monoclinic Hf0.5Zr0.5O2 (P21/c) alloyed with Si and Ce at 6.25% and 6.25% of the metal sites, respectively, relaxed lattice parameters and positions (zero stress), one Hf14Zr14Si2Ce2O64 SQS, no configurational averaging; r²SCAN+rVV10 (remark: not checked against measurements; the monoclinic phase is strongly distorted); Hill bulk modulus, B_H 177 GPa; Hill-averaged shear modulus 82 GPa